crystal & space group & case & theory & remark & result \\
\hline
intermetallic SrIrIn$_2$Ga$_2$(001) & Pmma, #51 & 21.8 Å thick film & HSE06 & doubtful: it includes the strain energy of another functional's geometry & surface energy σ 0.86 J/m^2 \\
BeCdGe$_2$P$_4$ & I$\bar{4}$, #82 & Ga dopant on a Ge site (GaGe) (site 1 of 2), 1 out of 10 & r2SCAN & - & a-axis length 5.442 Å; lattice constant c 10.74 Å; mean dopant–neighbour distance over the 4 closest atoms 2.375 Å; volume change per atom -0.034 % \\
ordered Sr$_{0.5}$Ca$_{0.5}$AuZn & P$\bar{3}$m1, #164 & - & PET-MAD-S 1.6 (machine-learned potential) & - & formation energy -0.63 eV per atom \\
orthorhombic CaVO3 & Pnma & Na substituting for V, 1 in 8 & PBEsol & doubtful: the cell isn't fully relaxed & DOS within ~0.4 eV of E$_F$ 0.294 states/eV per atom \\
intermetallic RuIr$_5$ & Cmmm, #65 & neutral Ru monovacancy (VRu), 36-atom supercell & HSE06 & - & DOS within ~0.4 eV of E$_F$ 0.736 states/eV per atom \\
intermetallic Y$_6$AuAg$_5$ & P2/m, #10 & Hg dopant on an Au site (HgAu), 1 out of 4 & r2SCAN+rVV10 & - & DOS within ~0.4 eV of E$_F$ 0.643 states/eV per atom \\
TaSi2 & P3112 & - & vdW-DF-cx & - & DOS within ~0.4 eV of E$_F$ 0.300 states/eV per atom \\
lanthanum gallium antimonide La$_6$GaSb$_2$ & P$\bar{6}$2m, #189 & (10$\bar{1}$0) face, 14.7 Å thick film & r2SCAN+D3(BJ)-ATM+SOC & - & calculated bandgap energy 0.00 eV \\
lithium tin arsenide LiSnAs & R$\bar{3}$m, #166 & (10$\bar{1}$1) face, 7.2 Å thick film & r2SCAN & - & E$_{vac}$ − E$_{VBM}$ 3.80 eV \\
HfTi2C2N & I4mm & - & PBEsol & - & DOS within ~0.4 eV of E$_F$ 0.260 states/eV per atom \\
CoPd2Ge8 & P-1 & - & r2SCAN+rVV10 & - & DOS within ~0.4 eV of E$_F$ 0.368 states/eV per atom \\
intermetallic CrWCo$_{10}$ & Cm, #8 & - & PBEsol+DMFT & - & maximum PM-phase persistent d-shell moment 0.569 μB; maximum equal-time d-shell moment 2.068 μB; quasiparticle mass enhancement factor m*/m$_b$ 1.825 \\
intermetallic LaGaAl$_3$(100) & I4mm, #107 & 8.5 Å thick film & r2SCAN & - & surface energy σ 0.96 J/m^2 \\
intermetallic Ti$_2$Co$_2$Cu(100) & P4/mbm, #127 & 6.7 Å thick film & HSE06 & - & calculated bandgap energy 0.00 eV \\
CrISe & P2$_1$/m, #11 & two-dimensional (2D) nanosheet, layer number N = 1 & r2SCAN & doubtful: it includes the strain energy of another functional's geometry & formation energy -0.80 eV per atom \\
intermetallic IrCo & R3m, #160 & Ru dopant on a Co site (RuCo) (site 4 of 4), Ru doping level: 25% & MGGAC & not the ground state & DOS within ~0.4 eV of E$_F$ 0.951 states/eV per atom; spin polarization P close to the Fermi level -19.37 %; total spin magnetic moment of the cell 6.03 μB; maximum local spin moment 2.036 μB \\
manganese chromium fluoride MnCrF$_5$ & C2/c, #15 & Al dopant on a Mn site (AlMn), 1 out of 4 & HSE06 & - & substitutional energy -1.17 eV \\
AgInPtO4 & Imma & Pb substituting for In, 1 in 4 & PBEsol & doubtful & total spin magnetic moment of the cell 0.331 μB; maximum local spin moment 0.035 μB \\
MoNbSeTe$_3$ & P3m1, #156 & neutral Mo-on-Se antisite (MoSe), 24-atom supercell & HSE06 & - & total spin magnetic moment of the cell 0.000 μB; maximum local spin moment 0.000 μB \\
intermetallic PtAgBi$_6$ & R$\bar{3}$, #148 & Au dopant on an Ag site (AuAg), 1 out of 4 & r2SCAN & - & substitutional energy -0.53 eV \\
intermetallic Mg$_4$Pt$_5$Al(101) & P4/mmm, #123 & 8.6 Å thick film & PBEsol & - & DOS within ~0.2 eV of E$_F$ 0.315 states/eV per atom \\
BeHg2S3 & Cmc21 & - & optPBE-vdW & - & formation energy -0.49 eV per atom \\
KLiTlSb & R3m & - & r2SCAN & - & formation energy -0.49 eV per atom \\
As$_6$GaIn$_6$N & Cm, #8 & neutral As monovacancy (VAs) (site 3 of 6), supercell size: 42 atoms, reference: pure elements & mBEEF & doubtful: it includes the strain energy of another functional's geometry & energy of formation 2.37 eV \\